Simulation summary

- interstitial F in amorphous In-Zn oxide (In:Zn = 2:1), at a site where it rests at charge -1 as a fluoride ion, with F bonded to In at 2.08 Å, In at 2.10 Å, Fermi level at the conduction band minimum, against ½F2: HSE06 hybrid DFT (remark: a learned potential made the glass; not checked against measurements; one site in one model) formation energy (charge -1) -2.55 eV
- reaction Cu(iPr-amd)* + H* → Cu* + HiPr-amd* on Al-terminated θ-CuAl2(001), HiPr-amd: N,N'-diisopropylacetamidine, iPr-amd: N,N'-diisopropylacetamidinate: rev-vdW-DF2 (remark: this method missed its lab check; the saddle is only one stage's, and another may be higher; DFT didn't follow the whole path) activation barrier from the separately adsorbed reactants 1.39 eV
- orthorhombic lead zirconium oxide, Ca_{Pb} center, on the 4h site with 8 O neighbours at a mean 2.73 Å: r²SCAN with HSE06 band edges (remark: may be too deep) zero phonon line (hole capture at charge -2) 3.30 eV, relaxation energy (hole capture at charge -2) 0.84 eV, mean phonon energy (hole capture at charge -2) 42 meV, classical barrier to nonradiative capture (hole capture at charge -2) 1.81 eV, emission width at 300 K (hole capture at charge -2) 0.54 eV
- antipolar orthorhombic (Pbca) HfO2 with Ce on 12.5% of the cation sites, stress-free, one quasi-random Hf28Ce4O64 cell: r²SCAN+rVV10 effective coordination number of Ce 6.8, mean bond length of Ce 2.265 Å, effective coordination number of Hf 6.8, mean bond length of Hf 2.139 Å, effective coordination number of O 3.4, mean bond length of O 2.148 Å
- clean (111) surface of copper, reaction Ru(EtCp)2 → Ru(EtCp)* + EtCp* (Ru(EtCp)2 = bis(ethylcyclopentadienyl)ruthenium) at a full inhibitor layer of butylphosphonic acid (bound by BuPO3H2 → PC4H10O3* + ½ H2; 5.4 per nm²), less one molecule per cell,, 1.48 nm² cell: r²SCAN+rVV10 (remark: not checked against measurements; a surface atom is drawn up, over an unknown barrier; from a constrained structure, not a true saddle; the inhibitors move aside, over an unknown barrier; the reference layer relaxed to a lower form) transition-state energy (relative to the separated reactants) 3.78 eV, activation barrier (from the adsorbed state) 4.31 eV, shift of the transition-state energy by the inhibitor (inhibited less uninhibited surface, each at its best site) 3.91 eV
- 3C-silicon carbide, Na_{Si} center, neutral, 3 unpaired electrons: HSE06 (partly with r²SCAN force constants) + T-matrix and Boltzmann transport (remark: the same calculation in r2SCAN missed its lab check; leaves out scattering by the defect's spin or reorientation; may not be converged in the phonon mesh; the change in the bonds probably reaches beyond the atoms calculated; from a small supercell, whose images affect the defect strongly) lattice thermal conductivity at 300 K (1e17 defects/cm³) 538 W/(m K), lattice thermal conductivity at 300 K (1e18 defects/cm³) 516 W/(m K), lattice thermal conductivity at 300 K (1e19 defects/cm³) 414 W/(m K), lattice thermal conductivity at 300 K (1e20 defects/cm³) 224 W/(m K)
- gas-phase reaction CoCp(CO) + Si(OH)(OSiH3)3 → CoH(OSi(OSiH3)3)Cp(CO), second reactant: a molecular model of a lone silanol; surface modeled: silica: transition-state theory with Eckart tunneling on r²SCAN-D4//ωB97X-D3(BJ) (remark: not checked against measurements; needs a change of spin, so may be far slower) log10 of the rate constant in cm³ molecule⁻¹ s⁻¹ (100 °C, singlet path, high-pressure limit) -22.0, log10 of the rate constant in cm³ molecule⁻¹ s⁻¹ (200 °C, singlet path, high-pressure limit) -21.2, log10 of the rate constant in cm³ molecule⁻¹ s⁻¹ (300 °C, singlet path, high-pressure limit) -20.7, log10 of the rate constant in cm³ molecule⁻¹ s⁻¹ (400 °C, singlet path, high-pressure limit) -20.3
- silicon carbodiimide nitride (Si₂CN₄) in #41, Alᵢ center: DD-RSH-CAM (remark: a lower state may be missing; the carriers may be the host's own; a charge may not be stable; this method missed its lab check) transition level above valence band (-1/-3) 5.93 eV, transition level below conduction band (-1/-3) 1.54 eV, transition level above valence band (-3/-4) 6.72 eV, transition level below conduction band (-3/-4) 0.75 eV
- the aqueous equilibrium [Au(H2O)2]⁺ + C2H3O2⁻ ⇌ [Au(C2H3O2)(H2O)] + H2O, ligand, in any protonation state: acetate: ωB97M-V/SMD//B3LYP-D4 with 12 explicit outer waters plus a DLPNO-CCSD(T) correction found without them (remark: the same calculation in ωB97M-V/SMD missed its lab check; the method's mean absolute error on like measurements is 2.3 log units) log10 of the binding constant at 25 °C 6.6
- N-for-O substitution at the (100)-plane 180° ferroelectric domain wall in o-phase (Pca2_1) Hf₀.₅Zr₀.₅O₂, with the tetragonal pattern kept and the polar layers in register, cations ordered in planes that alternate along c, charge -1, defect at (0.25, 0.25, 0.25) of the non-polar parent's cell, 4-fold O site, one defect per 51 Å² of wall: HSE06 on r²SCAN+rVV10 geometries (remark: not checked against measurements; uncorrected for its images' field, which can attract the wall) size of its energy difference between the two domains 0.015 eV
- gaseous PHEt, name: ethylhydridophosphorus: ωB97M-V without VV10//ωB97X-D3(BJ) (remark: not checked against measurements) mean static electronic polarizability 8.12 Å³
- Cu2O in Pn-3m, interstitial H next to interstitial H, in its lowest form at each charge: r2SCAN meta-GGA (remark: the supercell may bias an open shell's anisotropy; not checked against measurements) lowest principal value of the elastic dipole (positive if it expands the crystal) (charge +1, Fermi level at the valence band top) 7.9 eV, middle principal value of the elastic dipole (positive if it expands the crystal) (charge +1, Fermi level at the valence band top) 8.3 eV, highest principal value of the elastic dipole (positive if it expands the crystal) (charge +1, Fermi level at the valence band top) 10.4 eV
- gas-phase reaction TiCp2Me2 + H2 → TiCp2HMe + CH4: ωB97M(2)//PBE0-D3(BJ) (remark: not checked against measurements) reaction enthalpy at 298 K -46.4 kJ/mol
- interstitial O at the asymmetric 53° grain boundary (12 -10 -2 3)/(-4 -6 10 13) in hcp Ru, site ranked 118 of 161 from the most stable by a learned potential, 0.77 solute atoms per nm²: DFT (PBEsol) (remark: not checked against measurements) segregation energy from its most stable site in bulk Ru (negative if bound) -0.45 eV
- gas-phase dissociation HfEtCl → HfEt + Cl: ωB97M-V//ωB97X-D3(BJ) (remark: not checked against measurements; the spin-orbit correction may lower a closed shell slightly too much) bond dissociation energy at 0 K 5.27 eV
- fluorine incorporated in place of oxygen in an amorphous InGaZnO₄ network quenched at 270 kelvin per picosecond, at an O site originally bonded to Ga at 1.82 Å, In at 2.14 Å, In at 2.32 Å: r2SCAN meta-GGA (remark: a learned potential made the glass; not checked against measurements; one site in one model; in a larger cell the conduction band may take its electrons) transition level below conduction band (+1/-1) -0.99 eV
- bare (100) face of TiN, reaction Mo(NtBu)2(NMe2)2 → Mo(NtBu)2(NMe2)* + NMe2* (Mo(NtBu)2(NMe2)2 = bis(tert-butylimido)bis(dimethylamido)molybdenum) at a full inhibitor layer of bis(dimethylamino)dimethylsilane (bound by SiMe2(NMe2)2 → SiC4H12N* + C2H6N*; 1.1 per nm²), 1.78 nm² cell, gas at 10 Pa: transition-state theory on optB88-vdW//r²SCAN+rVV10 (remark: not checked against measurements; a product has no bond to the surface, and might desorb; the product can fall back, so it assumes a further step that takes 1 s; with estimated vibrations) log10 of the net rate per site in s⁻¹, ignoring competing reactions (150 °C) -15.6, log10 of the net rate per site in s⁻¹, ignoring competing reactions (250 °C) -16.3, log10 of the net rate per site in s⁻¹, ignoring competing reactions (350 °C) -16.7
- fluorinated α-Al2O3(0001), with 15.3 F per nm², reaction Al* + 3 F* + 2 Si(CH3)3(OCH3)(g) → Al vacancy + AlF(OCH3)2(g) + 2 SiF(CH3)3(g) at a top Al atom (originally bonded to 3 O and 3 F), 1.37 nm² cell: r²SCAN+rVV10 (remark: this method missed its lab check on which materials etch) overall reaction energy per atom removed 4.77 eV
- a Si dangling bond (backed by two O and one Si) near the interface of SiO2 on Si(110), 1.4 Å into the amorphous SiO2 from interface 1, total charge 0, reaction: Si• + H2O → Si-OH + H: r2SCAN meta-GGA (remark: one path at one site in one model; the released atom ends up bonded, not free; an end point may not be fully relaxed; the path dips below its start; not checked against measurements) energy of the initial state relative to the neutral dangling bond alone and H2O in the gas -0.30 eV
- antipolar orthorhombic (Pbca) ZrO2 with Sr on 3.12% of the cation sites and compensating vacancies on 1.56% of the O sites, clamped to the polar phase's (111) plane at +2% biaxial strain, in its own lowest orientation, one quasi-random Zr31SrO63 cell: HSE06 on r²SCAN+rVV10 geometries (remark: not checked against measurements) energy relative to the polar Pca21 film 2.5 meV per formula unit
- isolated neutral C–Co atom pair, lowest electronic state found, relative to the separate atoms: scalar-relativistic PBE0 (remark: not checked against measurements) interaction energy (0.8 Å apart) 47.61 eV, interaction energy (0.9 Å apart) 24.59 eV, interaction energy (1 Å apart) 11.95 eV, interaction energy (1.1 Å apart) 4.723 eV, interaction energy (1.2 Å apart) 0.599 eV, interaction energy (1.3 Å apart) -1.608 eV
- gas-phase reaction ZrI3 → ZrI2 + I: ωB97M(2)//PBE0-D3(BJ) (remark: not checked against measurements; a ground state's spin is unsure) bond dissociation enthalpy at 298 K 361.0 kJ/mol
- gas-phase reaction InCl3 + H2S → InCl2(SH) + HCl: r²SCAN-D4//PBE0-D3(BJ) (remark: not checked against measurements; the saddle lies below the separated products; the barrier from the reactants' complex may be much higher) activation enthalpy at 298 K (one step, from separated reactants) -19.8 kJ/mol
- non-crystalline In–Ga–Zn oxide with [In]:[Ga]:[Zn] = 3:1:2, O atom (bonded to 1 In, 1 Ga and 1 Zn; 2.60 Å from the defect) at interstitial H (charge -1; as H on metal; nearest metals Zn at 1.6 Å, Zn at 1.7 Å, Ga at 3.1 Å, In at 3.3 Å and In at 3.3 Å): HSE06 on r²SCAN geometries (remark: such values missed their lab check; a learned potential made the glass; usually not the lowest form at this charge) quadrupole coupling C_Q of ¹⁷O 4.81 MHz